Simulation summary

With PBE, we obtain for A15 AuNb₃ (using the Nb₃Rh cell parameters) a mean distance to the closest neighbouring atom of 2.658 Å and an average Au-site bond length (12 nearest neighbors) of 2.886 Å. With PBEsol, we obtain for ordered MnS₀.₈Se₀.₂ (Cm, No. 8) (using the Cd₅S₄Se cell parameters) a mean distance to the closest neighbouring atom of 2.530 Å and an average Mn-site bond length (4 nearest neighbors) of 2.550 Å. Calculations on PbSnO₃ (lead metastannate) (Cmcm, No. 63) (using the PbGeO₃ cell parameters) with PBE+D3(BJ) yield a mean distance to the closest neighbouring atom of 2.116 Å and an average Sn-site bond length (6 nearest neighbors) of 2.047 Å. Calculations on WGeSi2O8 (C2/m) (+1% uniaxial strain along [010], other dimensions held) with PBEsol yield a mean distance to the closest neighbouring atom of 1.831 Å, a shortest W–neighbor distance in the first coordination shell of 1.964 Å and a longest center-to-vertex distance in the W coordination polyhedron of 1.980 Å. Calculations on cubic caesium antimonide (Fm3̄m, No. 225) (biaxially strained by +2.4% in the (110) plane, cell otherwise fixed) with PBE yield a mean distance to the closest neighbouring atom of 4.075 Å, a shortest Sb–neighbor distance in the first coordination shell of 4.070 Å and a longest center-to-vertex distance in the Sb coordination polyhedron of 4.156 Å. With LDA, we obtain for Ge₂SiN₄ (Pm, No. 6) (+2% strain along the [010] axis, no transverse cell relaxation) a mean distance to the closest neighbouring atom of 1.783 Å, a shortest Si–neighbor distance in the first coordination shell of 1.733 Å and a longest center-to-vertex distance in the Si coordination polyhedron of 1.796 Å. With PBE, we obtain for Cd₅SSe₂Te₂ (R3m, No. 160) (biaxially strained by -4.5% in the (0001) plane, cell otherwise fixed) a mean distance to the closest neighbouring atom of 2.613 Å, a shortest Se–neighbor distance in the first coordination shell of 2.603 Å and a longest center-to-vertex distance in the Se coordination polyhedron of 2.627 Å. Calculations on an atomically thin sheet of BiCdSe₂Cl with PBEsol yield a mean distance to the closest neighbouring atom of 2.572 Å, a thickness between the outermost atoms of 5.718 Å, a unit-cell parameter a of 5.894 Å, a length of lattice vector b of 8.133 Å and an average distance from the Se site to its first coordination shell of 3.019 Å.